Computed values

With ωB97M-V//r²SCAN+rVV10, we obtain for the reaction F* + MoO2Cl2 → MoO2FCl2* (bound by one of its O in the place of that F) on amorphous HfO2 surface with 6.7 F atoms per nm² (in-plane cell area 1.19 nm²) (remark: r2SCAN+rVV10 missed its lab check on barriers; a lower path may exist; includes a rearrangement of the surface; one patch of a glass that a learned potential made; the slab has a lower form) an activation energy from the adsorbed state of 1.14 eV.
Calculations on the reaction Ru(acac)2(CO)2 → Ru(acac)(CO)2* + acac* (Ru(acac)2(CO)2 = bis(acetylacetonato)dicarbonylruthenium) on TiN (100), bare (in-plane cell area 1.78 nm²) with rev-vdW-DF2//r²SCAN+rVV10 (remark: r2SCAN+rVV10 missed its lab check on barriers; from a constrained structure, not a true saddle; the adsorbed molecule has a nearly broken bond) yield an activation energy from the adsorbed state of 3.39 eV.